- RhCo3Ir5 in Imm2: r2SCAN meta-GGA magnetization M 0.7 μB/atom
- Cd5ZnS4Se2 in Pmm2, neutral Cd vacancy (next to 3 S and 1 Se), 24-atom cell: r2SCAN meta-GGA avg. 1NN radial relaxation around the defect (+ outward, − inward) -0.081 Å, maximum host-atom displacement 0.133 Å
- TiRh5Zn2 in I4/mmm: BEEF-vdW electronic density of states near the Fermi level (within about 0.2 eV) 0.563 states/eV per atom
- Pt6Cu5Sb, (001)-oriented slab, thickness: approx. 12 Å, indexing: ordered cell, substitution: Ag for outermost Cu: HSE06 hybrid DFT electronic density of states near the Fermi level (within about 0.2 eV) 0.301 states/eV per atom
- TeSe2 in R-3m, 2D sheet, 1-layer-thick film: r2SCAN+D3(BJ) electron affinity χ 5.0 eV
- Sc5Rh4Sn in P4/mmm: r2SCAN+D3(BJ) (remark: doubtful: it includes the strain energy of another functional's geometry) formation energy per atom -1.0 eV atom⁻¹
- Mg2Si in P4/nmm: rSCAN (remark: doubtful) electronic density of states near the Fermi level (within about 0.4 eV) 0.227 states/eV per atom
- Ta3V3Si2 in R32: DFT (PBEsol) electronic density of states near the Fermi level (within about 0.4 eV) 1.135 states/eV per atom, GH 74.09 GPa, Young's modulus (Voigt–Reuss–Hill average) 198.4 GPa, highest Γ-point phonon frequency of the simulation cell 301.1 cm^-1, excess enthalpy over a mechanical mixture of Pm-3n V3Si and Pm-3n Ta3Si 32.49 meV per atom, Poisson's ratio (Voigt–Reuss–Hill average) 0.339
- Bi2FeAlO6 in R-3, Cd at the Fe position (CdFe), 1 of 4 replaced: r2SCAN+rVV10 (remark: not the ground state) substitutional energy 2.1 eV
- SrRuFeGe2 in I-4m2: DFT (PBEsol) bulk modulus K 91 GPa
- AuCu4Sn in F-43m, Ga substituting for Sn, 1 in 4: DFT (PBEsol) electronic density of states near the Fermi level (within about 0.4 eV) 0.370 states/eV per atom
- YAg7Al5 in C2, neutral Ag-on-Al antisite (site 1 of 3), 26-atom cell, from the pure elements: AM05 (remark: doubtful: it includes the strain energy of another functional's geometry) energy of formation -0.1 eV